ZrWN2O2 [C2/m] was studied in PBEsol, where its ΔE_f equals -1.75 eV per atom.